a bilayer of GaSe-type Ga2SeTe (Se-Ga-Ga-Te from the bottom) on SnSe2 in AbC CaaC stacking, sites lettered from the bottom, anions in capitals, strained to a common lattice by HSE06-D3(BJ) on r2SCAN+rVV10 geometries (remark: not checked against measurements; sensitive to the layer spacing, which this method didn't relax) -> energy relative to AbC AbbA stacking 134.41 meV per unit cell